DFT results

Formula  Symmetry  Method  Remark  net magnetic moment μ [μ_B/atom]
Al4NiZr2Si2  I4/mmm, tetragonal  PBE  -  0.00
tetragonal KBH4  -  r2SCAN  -  0.00
KMgAlP2  C2/m  LAK  -  0.00
Pt2MgCa  Fm-3m, cubic  r2SCAN  -  0.00
Pt2B  P63/mmc, hexagonal  r2SCAN  -  0.00
BiMnSe2I  C2/m  r2SCAN  -  0.00
Ba2CdB2O6  R-3m, rhombohedral  r2SCAN  -  0.00
Au2SiS4  C2/m  r²SCAN+rVV10  -  0.00
CoNi3Li3O8  R-3m, rhombohedral  r2SCAN  -  0.13
TiCoAs2O6  P42/n, tetragonal  r²SCAN+U  -  0.00
AgCa5Li2  P4/mmm, tetragonal  PBE  -  0.00
V2Ti3Sb3  P63/mcm, hexagonal  PBEsol  -  0.00
Pb2ZnTiO5  P4mm  vdW-DF-cx  -  0.00
CuBa2Si2O7  P-421m, tetragonal  r2SCAN  the magnetic order is undecided  0.00
TcNiO3  R3c, rhombohedral  r²SCAN+U  -  0.00
VTiPb2O6  P4mm, tetragonal  r²SCAN+U  -  0.00